Computed values

Formula, Space group, System, Method, Remark, Result
Y3Ga5GeO14, P321, treated as non-magnetic, r2SCAN, -, E_form -2.6 eV per atom
Rh2HfIn, I4/mmm, (100) face, r2SCAN, -, E_vac − EF 4.2 eV
AgPtO3, Cmcm, -, r2SCANh, -, volumetric mass density 9.96 g/cm³; formation energy with respect to competing phases 90 meV atom⁻¹
Mg3Mo2Al18, Fd-3m, -, r2SCAN, -, total magnetic moment per atom 0.0 Bohr magnetons per atom
LiMg4GaF12, I41md, (101) face, r2SCAN, -, γ_surf 0.8 J/m2
Na3AuGe5, P-62m, -, r2SCAN+rVV10, -, G 27 GPa; tensile modulus 69 GPa
AuHf30SbC15Br29, Cm, (001) face, the study of adsorption in HSE06 (starting from r2SCAN's structures), -, H adsorption energy (HSE06) -0.59 eV; HSE06 adsorption energy of OH 0.13 eV; atomic hydrogen adsorption energy minus OH adsorption energy with the HSE06 hybrid functional -0.71 eV
Sr4ON2, P2/m, -, r2SCAN, -, E_form -1.2 eV per atom
TlYTeSe, R-3m, interstitial H atom, a hydrogen-like model (on r2SCAN+rVV10's band mass), a hydrogen-like estimate, "trap depth of the deepest defect level, relative to the nearest band edge 0.01 eV; acceptor ionisation energy (EA − EV) 0.01 eV"
Zn15In2O18, Amm2, -, HSE06, -, computed band gap 1.9 eV
TlIn3Se4, I422, -, r2SCAN+rVV10, -, E_form -0.6 eV per atom
VFeB6, Pmmn, -, r2SCAN, -, E_form -0.3 eV per atom
Zr36O37, Amm2, (001) face, r2SCAN, -, γ_surf 1.8 J/m2
C4H4O4N4, Pna21, -, r2SCAN+rVV10, -, total magnetic moment per atom 0.0 Bohr magnetons per atom
Mn4Sn3, Pnma, -, r2SCAN, -, G 47 GPa; tensile modulus 112 GPa
Li3NbO4, I-43m, -, r2SCAN, -, compression modulus 104 GPa